First-principles data

Sr3BiBr3 [Pm-3m] by r2SCAN+rVV10 => total magnetic moment per atom 0.00 Bohr magnetons per atom
HgO2 [C2/m] by rev-vdW-DF2 => total magnetic moment per atom 0.00 Bohr magnetons per atom
MgHfN2 [R-3m] by r2SCAN => total magnetic moment per atom 0.00 Bohr magnetons per atom
CaIr2Si2 [I4/mmm] by PBEsol => total magnetic moment per atom 0.00 Bohr magnetons per atom